DFT results

Sr2AsCl (No. 141) by G0W0 with spin-orbit coupling => calculated band gap 2.46 eV
CuInSi2As4 (No. 82) by r2SCAN => cell volume per atom 22.2 Å^3/atom
Ra2LaI4Br3 (No. 4) by r2SCAN, of the electrons alone => birefringence Δn 0.040, RI 2.009
ilmenite-type TlSbO3 by r2SCAN with spin-orbit coupling => electronic band gap Eg at the r²SCAN+SOC level 2.71 eV